Computed values

According to RPBE, the NiFe8 (110) surface (I4/mmm) has a RPBE adsorption energy of H of -0.57 eV, a DFT-RPBE OH adsorption energy of -0.64 eV and an E_ads(H) − E_ads(OH) (RPBE) of 0.07 eV.
At the RPBE level, SrCuIn4 (Cmcm) (remark: +0.32 eV on another face) shows a RPBE adsorption energy of H of 0.00 eV.
At the RPBE level, the Au4Cu5 (110) surface (I4/mmm) shows a RPBE adsorption energy of H of 0.29 eV, a DFT-RPBE OH adsorption energy of 0.79 eV and an E_ads(H) − E_ads(OH) (RPBE) of -0.50 eV.
At the RPBE level, AlMgSi (Pnma) shows a RPBE adsorption energy of H of -0.16 eV.
At the RPBE level, the CoLaB (001) surface (P4/nmm) shows a RPBE adsorption energy of H of -0.59 eV.
At the RPBE level, the (100) surface of Ti7TaN8 (Fm-3m) shows a RPBE adsorption energy of H of -0.27 eV, a DFT-RPBE OH adsorption energy of -1.177 eV and an E_ads(H) − E_ads(OH) (RPBE) of 0.91 eV.
According to RPBE, the La2CaC (0001) surface (P-3m1) has a RPBE adsorption energy of H of -0.68 eV, a DFT-RPBE NH adsorption energy of -1.19 eV and an E_ads(H) − E_ads(NH) (RPBE) of 0.51 eV.
At the RPBE level, the Ni2LaSbAs (112) surface (P4/nmm) (slab: large) shows a RPBE adsorption energy of H of -0.377 eV.
According to RPBE, the (010) surface of SrNiAl2 (Cmcm) has a RPBE adsorption energy of H of -0.49 eV, a RPBE adsorption energy of S of -2.446 eV and a DFT-RPBE ΔΔE_ads(H − S) of 1.96 eV.
At the RPBE level, the Ga2NiNd (131) surface (Cmmm) shows a RPBE adsorption energy of H of -0.35 eV, a RPBE adsorption energy of S of -2.03 eV and a DFT-RPBE ΔΔE_ads(H − S) of 1.68 eV.
According to RPBE, the Ni13La3B2 (0001) surface (P6/mmm) has a RPBE adsorption energy of H of -0.68 eV, a RPBE adsorption energy of O of -0.98 eV and a DFT-RPBE ΔΔE_ads(H − O) of 0.31 eV.
At the RPBE level, the Pd6MgSb (111) surface (Fm-3m) (slab: large) shows a RPBE adsorption energy of H of -0.50 eV.
At the RPBE level, the (112) surface of BaPdIn2Si (I4mm) shows a RPBE adsorption energy of H of -0.54 eV, a DFT-RPBE OH adsorption energy of -0.90 eV and an E_ads(H) − E_ads(OH) (RPBE) of 0.36 eV.
At the RPBE level, the Ti3ScN4 (201) surface (Cmmm) shows a RPBE adsorption energy of H of 0.37 eV, a RPBE adsorption energy of N of 1.25 eV and a DFT-RPBE ΔΔE_ads(H − N) of -0.888 eV.
According to RPBE, the CuZr4O2 (130) surface (Cmcm) has a RPBE adsorption energy of H of -1.124 eV.
According to RPBE, the XA-type CoFe2Si (110) surface has a RPBE adsorption energy of H of -0.67 eV, a RPBE adsorption energy of N of -0.54 eV and a DFT-RPBE ΔΔE_ads(H − N) of -0.13 eV.
At the RPBE level, the Zr4N5 (201) surface (C2/m) shows a RPBE adsorption energy of H of -0.388 eV.
According to RPBE, the Ga5Mn2Hf (114) surface (I4/mmm) has a RPBE adsorption energy of H of -0.25 eV, a DFT-RPBE OH adsorption energy of -0.87 eV and an E_ads(H) − E_ads(OH) (RPBE) of 0.61 eV.
At the RPBE level, the (010) surface of Cu2CdGeTe3S (Cm) shows a RPBE adsorption energy of H of 0.58 eV.
According to RPBE, the shandite-type Tl2Pd3S2 (0001) surface (remark: relaxed again to a volume 10% larger than its try's) has a RPBE adsorption energy of H of 0.25 eV.
According to RPBE, the Mn2LiN3 (001) surface (Cmc2_1) has a RPBE adsorption energy of H of -0.40 eV.
According to RPBE, the Be3Ni (112) surface (I4/mmm) has a RPBE adsorption energy of H of -0.60 eV, a DFT-RPBE OH adsorption energy of -1.36 eV and an E_ads(H) − E_ads(OH) (RPBE) of 0.76 eV.
At the RPBE level, the Ga3CuAs2Te2 (001) surface (P-4m2) shows a RPBE adsorption energy of H of 1.20 eV.
According to RPBE, the Zr3ON (131) surface (C2/m) has a RPBE adsorption energy of H of -0.57 eV.